DFT results

crystal  symmetry  theory  result
La2PdPt3Al2  No. 156  DFT-r2SCAN  PDOS(EF) of lanthanum 5d orbitals per eV per atom of La 0.55; PDOS(EF) of lanthanum 4f orbitals per eV per atom of La 0.083; PDOS(EF) of palladium 4d orbitals per eV per atom of Pd 0.13; PDOS(EF) of platinum 5d orbitals per eV per atom of Pt 0.14; PDOS(EF) of aluminum 3p orbitals per eV per atom of Al 0.55
CaPdF5  No. 71  DFT-r2SCAN  electron effective mass m* 2.10 m0
NbSnBi  No. 70  DFT-r2SCAN  mean Nb Bader volume 17.1 Å³; mean Sn Bader volume 25.8 Å³; mean Bi Bader volume 27.5 Å³
spinel CuAl5S8  -  r2SCAN + spin-orbit coupling  SOC-corrected r2SCAN band gap 1.76 eV